{"formula": "CeTl2Cl6", "sg": "P2_1/c, #14", "xc": "r²SCAN+rVV10 shifted to the HSE06 gap", "calculated absorption onset relative to the band gap [eV]": 0.22, "E_onset (direct absorption, α = 10/μm) [eV]": 3.53, "absorption coefficient at 589 nm from direct transitions [per μm]": 0.00, "η_max of an ideal 0.5 μm thick solar cell (direct transitions only) [%]": 7.3}